DFT results

SCAN+rVV10 predicts that trigonal Mg2SiS4 in P-3m1 (-2% uniaxial strain along [11-20]) has an electron effective mass m* of 0.34 m0. rev-vdW-DF2 gives PbBi2Te2Se2 in P2/m (+1.5% uniaxial strain along [100]) (remark: doubtful: the gap is so narrow that the bands may be inverted) an electron effective mass m* of 0.12 m0. BEEF-vdW predicts that LaAl4ScO9 in Cm (remark: doubtful) has an electron effective mass m* of 1.06 m0. LMBJ gives monoclinic Cd3HgSSe3 in Pm an electron effective mass m* of 0.16 m0. vdW-DF-cx gives monoclinic W4SeTe7 in Pm an electron effective mass m* of 0.61 m0. GLLB-SC predicts that Zn2Cd2SSeTe2 in Amm2 has an electron effective mass m* of 0.12 m0. MS2 gives tetragonal In2CS in I-42d an electron effective mass m* of 0.08 m0. GLLB-SC predicts that a 2D sheet of WMoS3Te (+0.8% biaxial strain in its plane) has an electron effective mass m* of 0.41 m0. r2SCAN meta-GGA gives InGaS3 in P63/mmc an electron effective mass m* of 0.07 m0. mBJ predicts that orthorhombic CaMgTi2O6 in Pmn2_1 (remark: doubtful) has an electron effective mass m* of 1.41 m0. r2SCAN+D3(BJ) predicts that rhombohedral ZrTi3S8 in R-3m has an electron effective mass m* of 0.54 m0. r2SCAN+D3(BJ) gives C4H3Cl2NS in P21/c an electron effective mass m* of 2.06 m0. GGA-PBEsol predicts that trigonal Pb2CdBeSe4 in P3m1 has an electron effective mass m* of 0.69 m0. r2SCAN meta-GGA predicts that monoclinic Rb4CuAu3O8 in Cm (at 1.5 GPa) has an electron effective mass m* of 2.38 m0. r2SCAN meta-GGA gives monoclinic BiPSe3 in P2_1/m (on the lattice of BiAsSe3) an electron effective mass m* of 0.16 m0. SCAN predicts that PbZn2Se2Te in P3m1 has an electron effective mass m* of 0.74 m0. PBEsol+D3(BJ) gives triclinic Al4Te4BrClI2 in P1 an electron effective mass m* of 0.38 m0. r2SCAN meta-GGA gives orthorhombic Ba5N4 in Cmce an electron effective mass m* of 0.68 m0. r2SCAN+rVV10 gives monoclinic Ge2SnCl7F in Cm an electron effective mass m* of 0.73 m0. GGA-PBEsol gives tetragonal MgTl2CdF6 in P4/mmm (at 3 GPa) an electron effective mass m* of 0.45 m0. mTASK gives tetragonal MgB2O4 (magnesium metaborate) in I4/m an electron effective mass m* of 0.58 m0. mBEEF predicts that Cs6OSe2 in P-3m1 (at 0.5 GPa) has an electron effective mass m* of 0.46 m0. HSE06 hybrid DFT predicts that monoclinic KZnSbBr2Cl4 in C2 has an electron effective mass m* of 1.09 m0. HLE16 gives half-Heusler TiNiGe in F-43m an electron effective mass m* of 0.78 m0.